MnRuRhGe (space group F-43m), -3% biaxial strain in the (001) plane | LDA | theoretical band-gap energy: 0.0 eV
CHf₄N (space group I4₁md) | r2SCAN | electronic density of states near the Fermi level (within about 0.4 eV): 0.429 states/eV per atom
CsIrO₄Rb₂ (space group I4̄m2) | LAK | magnetic moment: 0.2 Bohr magnetons per atom
Pb2Cd2SSe3 (space group Cm), at 1.5 GPa | HSE06 | cell volume per atom: 25 Å3/atom
NbW2CN2 (space group Amm2), -1% uniaxial strain along [100] | PBEsol | electronic density of states near the Fermi level (within about 0.2 eV): 0.311 states/eV per atom | energy relative to the unstrained structure: 2.665 meV/atom | applied uniaxial stress (σ > 0 for tension): -8.121 GPa
AgCo (space group R3̄m), spins alternating (11-20) planes | PBEsol | electronic density of states near the Fermi level (within about 0.4 eV): 1.578 states/eV per atom | largest atomic spin magnetic moment: 1.436 μ_B | energy relative to the ferromagnetically initialized state: 177.2 meV per Co atom
Bi₂Mn₆Ni (space group P6̄2m), -3% biaxial strain in the (10-10) plane, other dimensions held | HSE03 (remark: doubtful) | electron spin polarization in an energy window around E_F: 13.46 %
AsIn₄N₂Sb (space group P4̄m2), +1.5% uniaxial strain along [100], other dimensions held | HSE06 | theoretical band-gap energy: 0.0 eV